- gas-phase dissociative attachment (e + PtO(OH)2 → OH + PtO(OH)⁻): ωB97M-V//ωB97X-D3(BJ) (remark: not checked against measurements) thermochemical onset at 0 K -0.69 eV
- α-cristobalite SiO2(101) with 4.9 single silanols per nm², etch step (*O)2SiF2 + H2O(g) + H2O(g) → (*O)SiF2(OH) + *OH + H2O(g) (H2O breaking the Si-O back bond, with a second H2O as the proton's relay; once the site has reacted with 1 HF), 1.63 nm² cell: r²SCAN+rVV10 (remark: the saddle covers only a later part of the step; the saddle covers only part of the step; charges from the smooth valence density) q_Bader(reacting Si) at the TS 3.27 e
- aniline adsorbed on Si(110), with one H on each top Si atom, coverage 0.80 × 10¹⁴ cm⁻², molecular state: r²SCAN+rVV10 shortest nonbonded C···H distance between adsorbate C and surface H 2.69 Å
- reaction of [VO(OH)3] with HF in water to give [VOF(OH)2] and H2O: DLPNO-CCSD(T)/CBS//B3LYP-D4 plus ωB97M-V/SMD solvation with no outer waters (remark: not checked against measurements, and ωB97M-V/SMD's mean absolute error on binding constants is 8.1 log units; a large T1 diagnostic) common logarithm of the reaction equilibrium constant at 25 °C 5.0
- W (space group Im-3m), in shear on (123) along [-1-11], other stresses relaxed: r2SCAN elastic strain energy per atom at a shear strain of 19.2% 243.3 meV/atom, elastic strain energy per atom at a shear strain of 21% 275.4 meV/atom
- (Al, Nb) co-doped monoclinic HfO2 (P21/c) with 6.25% Al and 6.25% Nb on the cation sites, stress-free, Hf28Al2Nb2O64 SQS supercell, one configuration: r²SCAN+rVV10 unit-cell angle β 98.9 °, volume per cation 33.81 Å3
- t-HfO2:Gd (P42/nmc) with 6.25% Gd on the cation sublattice and 1.56% charge-compensating V_O on the O sublattice, in-plane cell vectors of the polar phase's (001) plane scaled by +3% biaxial strain, own orientation of lowest energy, one special quasi-random Hf30Gd2O63 cell: r²SCAN+rVV10 (remark: the tetragonal cell is distorted, and is tetragonal only on average) ⟨Z*⟩ of Gd 3.98 e, ⟨Z*⟩ of Hf 5.12 e, ⟨Z*⟩ of O -2.56 e
- reaction Ni(Cp)* → Ni(cyclo[CCHCHCHCH])* + H* on Si-terminated NiSi2(111): r²SCAN+rVV10//rev-vdW-DF2 (remark: this method puts whole depositions too far uphill) ΔE of reaction with adsorbates at infinite separation -0.03 eV
- ZnO (hexagonal, P63mc) with 2.78% Ga occupancy on the Zn site (1.2×10²¹ cm⁻³), periodically repeated neutral dopants, lattice constants fixed at the undoped r2SCAN values, no SOC: HSE06 on r²SCAN geometries (remark: this method missed its lab check) EF − E_VBM 3.549 eV, increase in the optical absorption threshold energy 1.180 eV, electron conductivity effective mass 0.436 m0, ωp (unscreened) 1.93 eV
- bare Ru(0001), reaction HfCl4 → HfCl3* + Cl* at a full inhibitor layer of HCOOH (bound by HCOOH → CHO2* + ½ H2; 7.6 per nm²), less one molecule per cell,, 1.57 nm² cell: optB88-vdW//r²SCAN+rVV10 (remark: not checked against measurements; a lower path may exist; from a constrained structure, not a true saddle; the inhibitors move aside, over an unknown barrier; the top may be a constrained point on the way into the layer) apparent barrier (transition state vs. separated reactants) -0.08 eV, shift of the transition-state energy by the inhibitor, inhibited less uninhibited surface, each at its best site 2.17 eV
- amorphous In-Ga-Zn oxide (In:Ga:Zn = 1:1:2), O atom (bonded to 1 In, 1 Ga and 1 Zn; 2.99 Å from the defect) at an O vacancy (charge +2; the missing O was bonded to 1 In and 2 Ga; nearest metals In at 2.2 Å, Ga at 3.0 Å, Ga at 3.0 Å, Zn at 3.1 Å and Ga at 3.4 Å): r2SCAN (remark: such values missed their lab check; a learned potential made the glass) C_Q (e²qQ/h) of ¹⁷O 6.22 MHz, quadrupolar asymmetry 0.43
- low-density a-InGaZnO4 model with ρ = 5.24 g·cm⁻³, O atom (bonded to 1 In and 2 Ga at 1.81 to 2.08 Å), undefected host, quenched structure no. 6: r²SCAN with semicore states (remark: such values missed their lab check; a learned potential made the glass) C_Q (e²qQ/h) of ¹⁷O 5.11 MHz
- gas-phase dissociative ionization e⁻ + Mo(C4H6)(CO)2 → Mo(CO)2 + 1,3-C4H6⁺ + 2 e⁻, ligand: butadiene: ωB97M-V//ωB97X-D3(BJ) (remark: not checked against measurements; a ground state's spin is unsure) thermochemical onset at 0 K 11.73 eV
- clean β-Ga2O3(010), reaction Ga(HCOO)3* + 3 H* (on O) → Ga vacancy holding 3 H + Ga(HCOO)3(g) at a top Ga atom (originally bonded to 3 O), 1.37 nm² supercell: HSE06-D3(BJ)//r²SCAN+rVV10 (remark: not checked against measurements; a state may be metastable; the surface is metastable, as it has a lower form) desorption energy (E_des) of the etch product 4.90 eV
- reaction Al(CH3CH(CH2)CH3)2* → Al(CH3CH(CH2)CH3)* + CH3CH(CH2)CH3* on Al-terminated θ-CuAl2(001): harmonic transition-state theory on r²SCAN+rVV10//rev-vdW-DF2 (remark: the same calculation in rev-vdW-DF2 missed its lab check on barriers) lg(k_fwd/s⁻¹) at 200 °C 11.3, lg(k_fwd/s⁻¹) at 300 °C 11.5, lg(k_fwd/s⁻¹) at 400 °C 11.6, log10(k_rev/s⁻¹) at 300 °C, per site at unit coverages 9.6
- vitreous Al3O3N, reaction Al-O + H2O → Al-OH + H-O of one molecule with one Al-O bond, lowest identified by screening such bonds: PBE0-D3(BJ) on r²SCAN+rVV10 geometries (remark: the same calculation in r2SCAN+rVV10 missed its lab check on reaction energies; a learned potential made the glass; the search is unsure in glasses with a metal) energy change on reaction, starting from the free gas and the gas-free glass (negative when favoured) -1.05 eV
- amorphous HfO2 with 6.7 OH groups/nm², surface Hf atom (bonded to 5 O, and to F of the adsorbate; 1.3 Å below the adsorbate-free surface's top heavy atom) beside reacted F2 (split into 2 × F (on Hf)), surface coverage 0.84 nm⁻²: r²SCAN ΔSCF on r²SCAN+rVV10 geometries (remark: its lab check passed, but had no case like this; one small patch, and a learned potential made the glass; other products may be lower; less sure for a transition metal in a compound) ΔEB(Hf 4f7/2) relative to the substrate line 0.86 eV, initial-state contribution to the Hf 4f7/2 core-level shift relative to the substrate peak 0.32 eV, final-state contribution to the Hf 4f7/2 core-level shift relative to the substrate peak 0.54 eV
- (21-30)-oriented 180° domain wall in Zn0.750Mg0.250O with the wurtzite structure, IDB* wall with one kink per 2.5 unit cells, moving by kink propagation, one random alloy configuration with 216 sites: PBEsol on r²SCAN+rVV10 geometries (remark: not checked against measurements) domain wall energy 175 mJ/m²
- cubic CoSi2 (cobalt disilicide) (space group #225), isolated [100] nanowire with a diameter of 1.2 nm, made, modeled as a periodic Co16Si32 cell of 48 atoms: r2SCAN (remark: not checked against measurements; magnetic here, unlike the bulk, perhaps spuriously) energy ΔE above the bulk crystalline phase (T = 0 K) 0.564 eV atom⁻¹, energy relative to bulk, normalised to the nominal surface area (T = 0 K) 2.17 J m⁻²
- zinc-blende GaP (space group F-43m), W on Ga's site, net spin 1 μB at charge 0 and 0 μB at charge -1: r²SCAN + one-dimensional multiphonon theory with HSE06 coupling (remark: other routes probably dominate; such values missed their lab check badly, and real capture can be far faster) electron capture cross-section σn at 300 K via direct multiphonon emission, defect charge q = 0 before capture 8.6e-24 cm²
- bcc magnesium: r2SCAN (remark: not checked against measurements; the lattice has imaginary phonons at 295 K in one or more functionals) open-sheet share of the Fermi surface area 41 %, contribution of closed electron sheets to the total Fermi surface area 59 %
- aqueous-phase reaction between H2O2 and Si(SiH3)4 forming H2O and Si(SiH3)3(OSiH3), pure water as a continuum only, non-dissociated solutes at 1 mol/L: DLPNO-CCSD(T)/CBS//B3LYP-D4 plus ωB97M-V/SMD solvation (remark: checked against only a few measurements) ΔG_rxn at 25 °C -471.8 kJ/mol
- Ni_6 cluster adsorbed on Co(0001), most stable configuration found, no reaction with the surface: RPBE (remark: the same calculation in r2SCAN+rVV10 missed its lab check) −E_form per atom of the adsorbed cluster, relative to isolated adatoms (positive = stable) 0.46 eV, energy to remove one atom from the cluster as an isolated adatom 0.76 eV, per-atom energy with the bulk metal as zero 0.40 eV, binding energy per atom relative to free atoms (positive = bound) 3.74 eV, energy required to break up into separate 4- and 2-atom clusters on the surface 1.18 eV, energy required to break up into separate 3- and 3-atom clusters on the surface 1.13 eV
- gaseous W(NtBu)2, name: bis(tert-butylimido)tungsten: ωB97M-V without VV10//ωB97X-D3(BJ) (remark: spin-contaminated) net dipole moment 0.75 D